amorphous InGaZnO$_4$, O atom (bonded to 2 Ga and 1 Zn; 2.72 Å from the defect) at an O vacancy (charge 0; the missing O was bonded to 1 In, 2 Ga and 1 Zn; nearest metals Ga at 1.5 Å, Ga at 1.7 Å, Zn at 2.2 Å, In at 2.4 Å and Ga at 3.5 Å) / LAK on r2SCAN geometries (remark: such values missed their lab check; a learned potential made the glass) / quadrupole coupling C_Q of ¹⁷O 5.57 MHz